Crystal & Method & Remark & Result \\
\hline
Si(CH3)3 adsorbed on the Ru (0001) facet & RPBE//rev-vdW-DF2 & the same calculation in rev-vdW-DF2 missed its lab check & ΔE_form with CH4, SiH4 and H2 gases as the energy reference 1.02 eV \\
CH3CH2CH adsorbed on the Mo (110) facet & optB88-vdW//rev-vdW-DF2 & the same calculation in rev-vdW-DF2 missed its lab check & formation energy referenced to gas-phase CH4 and H2 1.34 eV \\